DFT (PBEsol) predicts that SnPbGe₆Se₆Te₂ (Pm, no. 6) has a Sn–neighbour distance averaged over the 3 closest atoms of 2.821 angstrom and a Pb–neighbour distance averaged over the 3 closest atoms of 2.914 angstrom.

rev-vdW-DF2 predicts that Sn3Ge5Te8 (Cm) has a Sn–neighbour distance averaged over the 3 closest atoms of 3.017 angstrom and a Ge–neighbour distance averaged over the 3 closest atoms of 2.813 angstrom.

r2SCAN+rVV10 predicts that SnGe₇Se₈ (Cm, no. 8) has a Sn–neighbour distance averaged over the 3 closest atoms of 2.762 angstrom and a Ge–neighbour distance averaged over the 3 closest atoms of 2.564 angstrom.

r2SCAN meta-GGA predicts that Cs2SrSnGeSe4 (Cm) has a Sn–neighbour distance averaged over the 3 closest atoms of 2.752 angstrom and a Ge–neighbour distance averaged over the 3 closest atoms of 2.595 angstrom.

r2SCAN+rVV10 predicts that Sn₂GeCl₈ (P2₁/c, no. 14) has a Sn–neighbour distance averaged over the 3 closest atoms of 2.635 angstrom and a Ge–neighbour distance averaged over the 3 closest atoms of 2.282 angstrom.

rVV10 predicts that SnGe₂ZnO₄ (Pm, no. 6) has a Sn–neighbour distance averaged over the 3 closest atoms of 2.187 angstrom and a Ge–neighbour distance averaged over the 3 closest atoms of 1.978 angstrom.

DFT (PBEsol) predicts that Ba₃Zn₂Sn₂Pb₂ (Cm, no. 8) has a Sn–neighbour distance averaged over the 3 closest atoms of 2.801 angstrom and a Pb–neighbour distance averaged over the 3 closest atoms of 2.831 angstrom.

HSE06 hybrid DFT predicts that Rb₂PbSn₂Se₄ (C2/m, no. 12) has a Sn–neighbour distance averaged over the 3 closest atoms of 2.733 angstrom.